Relaxed structures from a DFT study of a Mo vacancy near the interface of amorphous HfO2 on monolayer MoS2

They can include metastable forms and reference structures, such as a clean host or a free molecule. Learned potentials proposed many of the starting structures, and made any amorphous part.

A periodic cell (H8Hf46Mo15O96S32, charge -1, net moment 1 μB), relaxed in r2SCAN+rVV10:
197
Lattice="12.6898 0 0 0 10.9897 0 0 0 19.6023" pbc="T T T"
S 12.284 9.772 1.387
S 1.332 1.397 1.549
S 4.506 1.469 1.544
S 7.643 1.471 1.497
S 10.807 1.484 1.526
S 6.057 4.193 1.532
S 9.26 4.174 1.526
S 12.445 4.162 1.519
S 7.641 6.941 1.488
S 10.836 6.916 1.457
S 6.083 9.726 1.543
S 9.205 9.74 1.485
S 2.889 4.167 1.561
S 4.454 6.979 1.573
S 3.01 9.743 1.551
S 1.331 7.392 2.193
Mo 12.355 0.479 3.035
Mo 9.236 6.033 3.038
Mo 7.657 8.781 3.048
Mo 10.807 8.774 2.982
Mo 2.961 0.51 3.097
Mo 6.097 0.554 3.095
Mo 9.217 0.559 3.059
Mo 1.309 3.254 3.12
Mo 4.496 3.271 3.115
Mo 7.659 3.287 3.07
Mo 10.842 3.28 3.103
Mo 2.992 5.928 3.144
Mo 6.08 6.038 3.076
Mo 12.325 5.955 3.082
Mo 4.546 8.824 3.13
S 1.319 7.245 4.236
S 12.4 9.648 4.469
S 9.25 9.669 4.55
S 1.285 1.347 4.609
S 10.797 1.431 4.639
S 7.664 1.476 4.648
S 6.096 4.211 4.638
S 9.239 4.217 4.627
S 7.672 6.953 4.608
S 10.794 6.961 4.585
S 4.517 1.449 4.668
S 2.911 4.143 4.716
S 12.419 4.189 4.68
S 4.528 6.955 4.67
S 3.026 9.715 4.677
S 6.15 9.712 4.663
H 9.008 10.105 6.653
H 11.417 7.424 6.79
H 9.001 3.385 7.141
O 2.486 2.018 7.227
O 12.225 7.488 7.32
O 11.912 10.652 7.272
O 12.051 2.567 7.36
H 6.287 5.408 7.406
O 9.151 10.755 7.354
Hf 10.723 1.172 7.516
O 1.581 4.745 7.613
O 6.688 6.281 7.557
O 3.625 6.602 7.621
O 5.322 3.852 7.783
O 4.307 9.764 7.839
O 8.934 2.804 7.919
O 1.906 9.748 7.982
Hf 3.095 0.487 8.304
O 5.166 1.066 8.253
Hf 1.039 2.831 8.339
Hf 3.589 4.709 8.254
O 11.015 4.973 8.355
Hf 12.661 9.265 8.392
O 7.558 8.949 8.481
Hf 6.586 2.568 8.646
Hf 0.098 5.801 8.567
Hf 3.255 8.192 8.649
Hf 5.979 10.191 8.843
O 1.299 7.479 9.085
O 7.497 0.654 9.242
O 1.039 1.089 9.295
Hf 7.192 7.017 9.26
O 10.456 0.701 9.426
O 9.102 6.403 9.427
O 10.707 8.814 9.396
Hf 9.104 10.034 9.392
O 2.981 3.183 9.573
O 7.461 4.385 9.559
Hf 9.598 4.374 9.606
O 5.29 8.051 9.585
O 0.601 4.237 9.916
O 3.688 5.546 10.14
O 3.165 0.159 10.314
O 12.179 6.524 10.445
O 0.436 9.682 10.355
O 5.944 2.515 10.515
O 11.121 3.171 10.577
O 3.057 8.271 10.784
O 8.442 8.518 10.847
O 5.789 10.552 10.778
Hf 10.207 7.327 10.938
O 8.556 2.632 11.002
O 6.501 6.206 11.103
Hf 1.161 0.498 11.186
Hf 0.869 7.914 11.18
Hf 10.31 1.543 11.309
Hf 4.614 6.933 11.314
O 8.876 10.908 11.307
Hf 7.105 1.044 11.419
Hf 2.913 3.988 11.424
O 10.247 5.314 11.384
Hf 6.834 4.141 11.55
Hf 12.192 4.658 11.632
Hf 4.031 10.159 11.845
O 1.505 5.439 11.961
O 1.782 2.286 12.084
O 11.632 8.247 12.127
O 12.043 0.74 12.195
O 4.866 4.265 12.259
O 5.245 8.583 12.48
O 2.07 10.23 12.49
Hf 8.26 9.281 12.758
O 6.85 2.418 13.032
O 8.189 4.662 13.028
O 9.279 7.376 12.988
O 1.504 7.877 13.04
O 4.534 0.588 13.055
O 3.756 6.549 13.165
O 7.139 10.868 13.181
O 9.806 1.678 13.293
O 12.311 3.568 13.364
O 9.954 9.816 13.52
O 12.193 6.14 13.645
O 2.777 4.017 13.67
Hf 1.787 6.064 13.993
Hf 11.179 0.344 14.14
Hf 1.326 2.584 14.136
Hf 11.059 7.929 14.063
O 6.021 5.951 14.192
Hf 8.534 3.002 14.28
Hf 5.044 7.759 14.339
Hf 5.897 0.872 14.448
Hf 4.634 4.47 14.443
Hf 8.058 6.272 14.39
O 7.198 8.306 14.395
Hf 1.609 9.445 14.385
O 12.258 9.576 14.55
O 1.712 0.533 14.663
O 3.563 9.093 14.843
O 4.789 2.498 15.118
O 9.999 6.156 15.13
Hf 11.569 4.769 15.165
O 12.445 1.752 15.337
O 0.937 4.558 15.322
O 1.375 7.525 15.38
O 7.528 1.774 15.537
O 10.189 3.258 15.451
O 7.811 4.515 15.505
O 3.42 5.796 15.491
O 5.72 10.28 15.662
O 10.185 0.519 15.81
O 9.923 8.702 15.877
O 2.264 2.592 16.102
O 11.993 6.549 16.39
O 5.252 7.785 16.364
O 7.857 6.915 16.47
O 5.291 4.497 16.588
Hf 7.096 8.878 16.604
O 1.646 9.671 16.641
Hf 1.285 0.715 16.712
Hf 3.906 9.507 16.855
Hf 11.226 2.082 17.032
Hf 4.235 2.462 17.086
Hf 10.176 7.102 17.105
O 11.829 4.086 17.151
Hf 0.824 7.729 17.242
O 8.085 10.517 17.168
O 3.35 0.526 17.276
Hf 1.223 3.987 17.294
Hf 7.207 5.058 17.329
O 12.081 0.116 17.392
Hf 10.269 10.177 17.37
Hf 7.745 1.54 17.511
Hf 3.807 5.985 17.457
O 3.063 7.906 17.789
O 5.798 1.572 17.899
O 1.609 5.927 17.883
O 11.611 8.457 17.914
O 0.542 2.213 17.998
O 3.247 3.999 18.042
O 7.838 3.423 18.131
O 5.663 9.404 18.141
O 9.753 1.265 18.183
O 9.173 5.644 18.211
O 8.954 8.492 18.245
O 5.671 6.061 18.51
H 5.855 10.229 18.608
H 9.542 4.882 18.674
H 5.827 6.778 19.138
H 8.823 8.335 19.187

A periodic cell (H8Hf46Mo15O96S32, charge -1, net moment 1 μB), relaxed in r2SCAN+rVV10:
197
Lattice="12.6898 0 0 0 10.9897 0 0 0 19.6023" pbc="T T T"
S 12.21 9.923 1.263
S 10.808 7.017 1.448
S 1.297 1.514 1.512
S 4.454 1.58 1.547
S 7.594 1.599 1.506
S 10.757 1.605 1.521
S 12.375 4.238 1.53
S 6.011 4.33 1.54
S 9.205 4.302 1.536
S 7.575 7.057 1.498
S 9.148 9.861 1.467
S 2.84 4.283 1.575
S 1.252 7.008 1.57
S 4.343 7.111 1.618
S 2.874 9.821 1.596
S 6.008 9.84 1.558
Mo 10.819 8.916 2.92
Mo 12.349 0.587 2.991
Mo 9.175 0.672 3.05
Mo 12.392 6.094 3.037
Mo 9.195 6.158 3.042
Mo 7.609 8.892 3.045
Mo 2.883 0.636 3.099
Mo 6.049 0.675 3.101
Mo 1.258 3.329 3.106
Mo 4.457 3.394 3.106
Mo 7.61 3.417 3.086
Mo 10.78 3.395 3.111
Mo 6.004 6.166 3.094
Mo 2.786 6.085 3.166
Mo 4.441 8.98 3.161
S 12.524 9.669 4.327
S 10.82 7.094 4.533
S 9.251 9.772 4.515
S 1.236 1.456 4.614
S 10.778 1.514 4.623
S 6.033 4.343 4.649
S 12.373 4.295 4.65
S 9.195 4.351 4.644
S 7.622 7.08 4.615
S 4.464 1.572 4.66
S 7.626 1.592 4.653
S 2.857 4.225 4.68
S 1.287 6.927 4.69
S 4.411 7.084 4.67
S 6.106 9.835 4.664
S 2.985 9.868 4.737
H 9.008 10.074 6.655
H 11.348 7.397 6.847
H 9.008 3.349 7.142
O 2.499 1.981 7.227
O 11.905 10.593 7.232
O 12.071 2.52 7.344
H 6.3 5.37 7.404
O 12.16 7.457 7.369
O 9.149 10.728 7.351
Hf 10.737 1.13 7.507
O 6.714 6.239 7.546
O 1.598 4.697 7.618
O 3.656 6.549 7.635
O 5.333 3.805 7.779
O 4.316 9.718 7.832
O 8.945 2.76 7.914
O 1.912 9.708 7.974
O 5.178 1.021 8.247
Hf 3.105 0.443 8.296
Hf 1.048 2.789 8.342
Hf 3.6 4.659 8.259
O 11.024 4.92 8.347
Hf 12.664 9.231 8.388
O 7.571 8.908 8.474
Hf 6.599 2.525 8.644
Hf 0.105 5.761 8.552
Hf 3.26 8.149 8.638
Hf 5.988 10.146 8.841
O 1.304 7.441 9.066
O 7.506 0.613 9.243
O 1.041 1.04 9.288
Hf 7.207 6.974 9.255
O 10.475 0.662 9.417
O 9.119 6.366 9.419
O 10.714 8.789 9.408
Hf 9.11 9.999 9.39
O 2.987 3.134 9.581
O 7.474 4.346 9.555
Hf 9.61 4.333 9.603
O 5.306 8.013 9.58
O 0.603 4.197 9.908
O 3.706 5.494 10.148
O 3.175 0.115 10.307
O 12.19 6.484 10.435
O 0.449 9.637 10.354
O 5.957 2.475 10.512
O 11.131 3.13 10.575
O 3.066 8.227 10.769
O 8.448 8.477 10.843
O 5.801 10.511 10.775
Hf 10.218 7.291 10.933
O 8.568 2.591 10.998
O 6.512 6.164 11.098
Hf 1.171 0.454 11.182
Hf 0.882 7.868 11.172
Hf 10.323 1.502 11.306
Hf 4.627 6.899 11.304
O 8.889 10.87 11.304
Hf 7.116 1.004 11.417
Hf 2.933 3.945 11.431
O 10.259 5.276 11.379
Hf 6.85 4.101 11.549
Hf 12.204 4.617 11.626
Hf 4.043 10.124 11.845
O 1.515 5.394 11.96
O 1.794 2.242 12.083
O 11.647 8.202 12.124
O 12.054 0.697 12.191
O 4.886 4.21 12.267
O 5.251 8.544 12.48
O 2.084 10.189 12.487
Hf 8.27 9.239 12.755
O 4.551 0.557 13.048
O 6.87 2.378 13.031
O 8.204 4.625 13.03
O 9.291 7.337 12.985
O 1.519 7.836 13.034
O 3.769 6.501 13.15
O 7.152 10.827 13.177
O 9.819 1.641 13.29
O 12.323 3.53 13.359
O 9.964 9.776 13.518
O 2.793 3.974 13.67
O 12.21 6.105 13.653
Hf 1.8 6.025 13.991
Hf 11.188 0.305 14.141
Hf 1.337 2.542 14.131
Hf 11.072 7.893 14.059
O 6.038 5.907 14.19
Hf 8.552 2.967 14.28
Hf 5.051 7.708 14.334
Hf 5.914 0.836 14.444
Hf 4.65 4.426 14.44
Hf 8.074 6.236 14.393
O 7.209 8.267 14.389
Hf 1.621 9.401 14.384
O 12.27 9.538 14.542
O 1.728 0.488 14.66
O 3.578 9.051 14.838
O 4.81 2.459 15.123
O 10.017 6.126 15.132
Hf 11.586 4.733 15.171
O 12.46 1.71 15.33
O 0.954 4.511 15.316
O 1.38 7.485 15.381
O 7.545 1.737 15.534
O 10.205 3.222 15.452
O 7.829 4.481 15.511
O 3.445 5.769 15.479
O 5.737 10.25 15.664
O 10.195 0.481 15.812
O 9.941 8.668 15.883
O 2.283 2.546 16.096
O 12.012 6.494 16.415
O 5.271 7.753 16.357
O 7.87 6.885 16.473
O 5.305 4.461 16.595
Hf 7.11 8.847 16.595
O 1.665 9.627 16.64
Hf 1.304 0.669 16.707
Hf 3.922 9.461 16.851
Hf 11.246 2.038 17.029
Hf 4.253 2.411 17.09
Hf 10.198 7.068 17.108
O 11.852 4.036 17.152
O 8.1 10.479 17.177
O 3.367 0.482 17.28
Hf 1.245 3.934 17.286
Hf 7.214 5.029 17.331
Hf 0.849 7.682 17.256
O 12.099 0.074 17.38
Hf 10.289 10.138 17.38
Hf 7.767 1.506 17.507
Hf 3.817 5.936 17.454
O 1.649 5.87 17.839
O 3.084 7.863 17.786
O 5.82 1.525 17.904
O 11.637 8.422 17.911
O 0.562 2.162 17.996
O 3.266 3.94 18.049
O 7.842 3.393 18.134
O 5.681 9.363 18.143
O 9.771 1.233 18.184
O 9.185 5.613 18.21
O 8.991 8.459 18.264
O 5.673 6.047 18.521
H 5.874 10.197 18.594
H 9.554 4.846 18.663
H 5.826 6.806 19.098
H 8.859 8.275 19.201

A periodic cell (H8Hf46Mo15O96S32, charge -1, net moment 1 μB), relaxed in r2SCAN+rVV10:
197
Lattice="12.6898 0 0 0 10.9897 0 0 0 19.6023" pbc="T T T"
S 1.221 1.641 1.543
S 4.412 1.709 1.523
S 7.571 1.675 1.525
S 10.729 1.654 1.542
S 12.278 4.334 1.549
S 2.775 4.372 1.547
S 5.964 4.42 1.528
S 1.153 7.04 1.521
S 10.706 7.096 1.497
S 4.291 7.207 1.535
S 7.518 7.153 1.501
S 9.159 9.924 1.481
S 2.897 10.013 1.505
S 5.981 9.957 1.524
S 9.137 4.378 1.556
S 0.032 9.667 2.111
Mo 10.645 8.904 3.048
Mo 7.544 9 3.039
Mo 9.148 0.728 3.083
Mo 2.854 0.792 3.103
Mo 5.989 0.777 3.084
Mo 12.302 0.828 3.111
Mo 1.2 3.458 3.113
Mo 4.401 3.514 3.091
Mo 7.544 3.505 3.094
Mo 10.696 3.457 3.135
Mo 2.708 6.205 3.075
Mo 9.103 6.226 3.074
Mo 12.266 6.168 3.086
Mo 5.922 6.268 3.061
Mo 4.38 9.076 3.065
S 12.637 9.685 4.16
S 7.56 1.667 4.65
S 5.959 4.462 4.639
S 1.169 7.053 4.619
S 10.683 7.125 4.626
S 4.309 7.211 4.598
S 7.506 7.18 4.606
S 5.994 9.922 4.63
S 9.131 9.854 4.583
S 2.887 10.002 4.646
S 1.217 1.635 4.663
S 10.688 1.609 4.702
S 4.431 1.709 4.656
S 2.803 4.393 4.653
S 9.104 4.42 4.669
S 12.288 4.369 4.673
H 8.97 10.084 6.686
H 11.327 7.372 6.906
O 2.545 1.977 7.248
H 9.059 3.312 7.153
O 11.941 10.537 7.162
O 12.108 2.489 7.357
H 6.333 5.349 7.399
O 12.168 7.437 7.38
O 9.186 10.71 7.388
Hf 10.789 1.088 7.517
O 1.626 4.681 7.628
O 6.748 6.215 7.55
O 3.691 6.525 7.643
O 5.365 3.78 7.787
O 4.344 9.699 7.829
O 8.992 2.73 7.931
O 1.936 9.691 7.969
Hf 3.136 0.423 8.298
O 5.209 0.997 8.254
Hf 3.631 4.634 8.265
O 11.051 4.899 8.348
Hf 1.081 2.774 8.357
Hf 0 9.211 8.389
O 7.602 8.887 8.48
Hf 6.632 2.502 8.649
Hf 0.131 5.742 8.556
Hf 3.286 8.13 8.631
Hf 6.015 10.121 8.847
O 1.324 7.431 9.059
O 7.534 0.588 9.256
O 1.064 1.013 9.285
Hf 7.238 6.951 9.258
O 10.54 0.614 9.428
O 9.149 6.344 9.426
O 10.744 8.763 9.414
Hf 9.14 9.974 9.406
O 3.012 3.116 9.597
O 7.506 4.323 9.559
Hf 9.641 4.309 9.605
O 5.335 7.997 9.578
O 0.625 4.179 9.912
O 3.738 5.47 10.157
O 3.202 0.098 10.309
O 12.223 6.464 10.443
O 0.474 9.622 10.355
O 5.987 2.454 10.517
O 11.16 3.106 10.578
O 3.091 8.21 10.761
O 5.827 10.488 10.781
Hf 10.249 7.267 10.941
O 8.477 8.454 10.854
O 8.599 2.567 11
O 6.536 6.142 11.099
Hf 1.201 0.437 11.183
Hf 0.909 7.855 11.174
Hf 10.352 1.479 11.309
Hf 4.654 6.888 11.298
O 8.919 10.85 11.312
Hf 7.143 0.982 11.422
Hf 2.97 3.926 11.445
O 10.291 5.253 11.384
Hf 6.88 4.079 11.554
Hf 12.234 4.594 11.633
Hf 4.07 10.11 11.852
O 1.542 5.366 11.969
O 1.822 2.223 12.09
O 11.676 8.184 12.13
O 12.085 0.679 12.197
O 4.92 4.174 12.28
O 5.269 8.525 12.486
O 2.109 10.169 12.488
Hf 8.3 9.218 12.764
O 4.58 0.543 13.05
O 6.904 2.357 13.035
O 8.236 4.605 13.033
O 9.323 7.316 12.994
O 1.549 7.816 13.036
O 3.795 6.474 13.139
O 7.178 10.804 13.183
O 9.852 1.624 13.293
O 12.35 3.509 13.37
O 9.993 9.758 13.525
O 2.821 3.953 13.682
O 12.239 6.087 13.662
Hf 1.828 6.006 13.996
Hf 11.221 0.287 14.14
Hf 1.365 2.523 14.138
Hf 11.102 7.872 14.066
O 6.068 5.884 14.189
Hf 8.583 2.949 14.284
Hf 5.068 7.676 14.336
Hf 5.943 0.818 14.45
Hf 4.682 4.403 14.445
Hf 8.103 6.217 14.397
O 7.232 8.246 14.391
Hf 1.647 9.381 14.387
O 12.298 9.521 14.549
O 1.754 0.469 14.663
O 3.602 9.031 14.841
O 4.836 2.437 15.13
O 10.046 6.108 15.142
Hf 11.613 4.716 15.181
O 12.488 1.686 15.344
O 0.983 4.497 15.325
O 1.4 7.467 15.386
O 7.572 1.721 15.539
O 10.235 3.203 15.458
O 7.859 4.463 15.513
O 3.484 5.769 15.472
O 5.756 10.236 15.671
O 10.228 0.466 15.812
O 9.977 8.647 15.885
O 2.307 2.526 16.102
O 12.037 6.481 16.432
O 5.294 7.734 16.356
O 7.899 6.868 16.475
O 5.333 4.446 16.593
Hf 7.129 8.826 16.597
O 1.685 9.61 16.645
Hf 1.325 0.65 16.713
Hf 3.948 9.448 16.853
Hf 11.271 2.022 17.038
Hf 4.278 2.39 17.097
Hf 10.224 7.054 17.122
O 11.88 4.018 17.159
O 8.123 10.463 17.159
O 3.39 0.464 17.281
Hf 1.275 3.916 17.294
Hf 7.241 5.012 17.333
Hf 0.877 7.665 17.265
O 12.117 0.057 17.411
Hf 10.302 10.123 17.367
Hf 7.787 1.489 17.512
Hf 3.847 5.925 17.453
O 1.684 5.853 17.833
O 3.107 7.85 17.785
O 5.844 1.507 17.911
O 11.659 8.413 17.941
O 0.588 2.143 18.002
O 3.297 3.925 18.046
O 7.872 3.376 18.132
O 5.707 9.333 18.145
O 9.79 1.207 18.188
O 9.208 5.601 18.219
O 9.007 8.452 18.265
O 5.703 6.037 18.512
H 5.898 10.156 18.618
H 9.573 4.841 18.686
H 5.856 6.782 19.108
H 8.867 8.261 19.199

A periodic cell (H8Hf46Mo15O96S32), relaxed in r2SCAN+rVV10:
197
Lattice="12.6898 0 0 0 10.9897 0 0 0 19.6023" pbc="T T T"
S 12.439 9.693 1.393
S 4.622 1.408 1.534
S 7.751 1.389 1.464
S 10.928 1.409 1.497
S 6.16 4.134 1.505
S 9.381 4.109 1.48
S 12.601 4.115 1.548
S 11.066 6.841 1.49
S 7.753 6.861 1.471
S 6.173 9.625 1.536
S 9.35 9.644 1.475
S 3.105 9.689 1.542
S 1.452 1.337 1.558
S 2.982 4.13 1.611
S 4.466 6.897 1.61
Mo 12.465 0.407 3.03
Mo 9.333 0.481 3.026
Mo 7.774 3.218 3.03
Mo 9.374 5.949 3.006
S 1.446 7.69 3.012
Mo 7.776 8.697 3.028
Mo 10.955 8.708 2.993
Mo 3.095 0.435 3.095
Mo 6.211 0.476 3.072
Mo 4.625 3.206 3.115
Mo 10.947 3.211 3.074
Mo 6.175 5.958 3.06
Mo 4.63 8.738 3.146
Mo 1.427 3.176 3.153
Mo 12.56 5.85 3.162
Mo 3.008 5.853 3.222
S 9.367 9.6 4.535
S 12.5 9.607 4.51
S 1.396 1.25 4.614
S 7.784 1.405 4.61
S 10.89 1.366 4.605
S 6.23 4.143 4.623
S 9.348 4.148 4.593
S 7.797 6.866 4.579
S 10.927 6.874 4.574
S 6.267 9.63 4.645
S 4.657 1.377 4.661
S 12.491 4.062 4.71
S 4.635 6.866 4.685
S 3.131 9.655 4.682
S 3.064 4.037 4.754
S 1.424 6.741 4.819
H 9.002 10.098 6.667
H 11.231 7.436 6.967
H 8.984 3.407 7.149
O 2.449 2.037 7.213
O 12.022 2.57 7.331
O 11.861 10.654 7.251
O 9.108 10.782 7.338
H 6.259 5.433 7.407
O 12.11 7.506 7.36
Hf 10.686 1.183 7.536
O 6.668 6.308 7.532
O 1.541 4.769 7.587
O 3.583 6.624 7.596
O 5.286 3.878 7.768
O 4.269 9.79 7.826
O 8.906 2.81 7.913
O 1.868 9.773 7.964
O 5.129 1.09 8.246
Hf 3.554 4.731 8.25
Hf 3.058 0.511 8.305
Hf 1.001 2.851 8.331
O 10.975 4.982 8.343
Hf 12.622 9.287 8.399
O 7.524 8.97 8.473
Hf 6.548 2.59 8.645
Hf 0.056 5.817 8.572
Hf 3.216 8.213 8.634
Hf 5.942 10.211 8.84
O 1.257 7.506 9.06
O 7.461 0.676 9.236
O 0.997 1.109 9.285
Hf 7.158 7.035 9.251
O 10.433 0.711 9.433
O 9.071 6.428 9.42
O 10.666 8.842 9.4
Hf 9.06 10.055 9.398
O 7.427 4.41 9.547
O 2.937 3.205 9.56
Hf 9.562 4.396 9.609
O 5.253 8.072 9.569
O 0.559 4.257 9.902
O 3.656 5.566 10.13
O 3.126 0.183 10.31
O 12.146 6.545 10.443
O 0.402 9.703 10.353
O 5.905 2.54 10.51
O 11.087 3.191 10.575
O 3.018 8.291 10.767
O 8.403 8.541 10.844
O 5.752 10.575 10.772
Hf 10.171 7.351 10.938
O 8.52 2.657 10.997
O 6.463 6.228 11.092
Hf 1.123 0.522 11.184
Hf 0.837 7.933 11.175
Hf 10.273 1.567 11.314
Hf 4.577 6.961 11.305
O 8.837 10.934 11.305
Hf 7.065 1.068 11.418
Hf 2.884 4.007 11.422
O 10.214 5.336 11.379
Hf 6.799 4.167 11.546
Hf 12.159 4.677 11.633
Hf 3.995 10.188 11.846
O 1.473 5.456 11.952
O 1.747 2.311 12.078
O 11.6 8.268 12.123
O 12.009 0.762 12.196
O 4.832 4.284 12.256
O 5.203 8.606 12.475
O 2.034 10.255 12.486
Hf 8.227 9.306 12.757
O 4.502 0.623 13.045
O 6.817 2.445 13.028
O 8.154 4.687 13.024
O 9.245 7.401 12.983
O 1.469 7.9 13.035
O 3.721 6.568 13.155
O 7.103 10.892 13.177
O 9.773 1.702 13.294
O 12.276 3.587 13.362
O 9.923 9.842 13.516
O 12.161 6.159 13.636
O 2.744 4.038 13.665
Hf 1.754 6.086 13.987
Hf 11.148 0.366 14.14
Hf 1.294 2.605 14.135
Hf 11.028 7.951 14.057
O 5.987 5.971 14.19
Hf 8.502 3.029 14.276
Hf 5.006 7.777 14.333
Hf 5.863 0.9 14.444
Hf 4.601 4.488 14.436
Hf 8.023 6.297 14.384
O 7.161 8.332 14.387
Hf 1.576 9.468 14.382
O 12.223 9.597 14.554
O 1.68 0.556 14.664
O 3.531 9.119 14.837
O 4.757 2.523 15.122
O 9.964 6.179 15.123
Hf 11.536 4.792 15.161
O 12.415 1.776 15.342
O 0.905 4.579 15.319
O 1.348 7.546 15.377
O 7.494 1.802 15.532
O 10.155 3.284 15.454
O 7.778 4.539 15.505
O 3.391 5.82 15.484
O 5.687 10.313 15.663
O 10.151 0.548 15.812
O 9.875 8.731 15.872
O 2.234 2.616 16.105
O 11.957 6.582 16.377
O 5.223 7.814 16.36
O 7.82 6.939 16.463
O 5.256 4.519 16.601
Hf 7.068 8.909 16.587
O 1.613 9.693 16.641
Hf 1.252 0.737 16.714
Hf 3.874 9.53 16.849
Hf 11.195 2.107 17.032
Hf 4.203 2.485 17.09
Hf 10.136 7.126 17.091
O 11.798 4.113 17.154
Hf 0.789 7.752 17.237
O 8.051 10.549 17.173
O 3.317 0.549 17.286
Hf 1.191 4.009 17.291
Hf 7.169 5.086 17.322
O 12.045 0.14 17.399
Hf 3.772 6.008 17.449
Hf 10.232 10.2 17.361
Hf 7.718 1.572 17.502
O 3.037 7.929 17.79
O 5.771 1.597 17.91
O 1.577 5.951 17.871
O 11.564 8.48 17.915
O 0.512 2.237 18.007
O 7.803 3.456 18.14
O 3.213 4.02 18.058
O 5.633 9.44 18.14
O 9.722 1.297 18.193
O 9.145 5.674 18.215
O 8.901 8.512 18.236
O 5.639 6.115 18.518
H 9.523 4.883 18.618
H 5.826 10.294 18.553
H 5.8 6.93 19.009
H 8.764 8.318 19.169
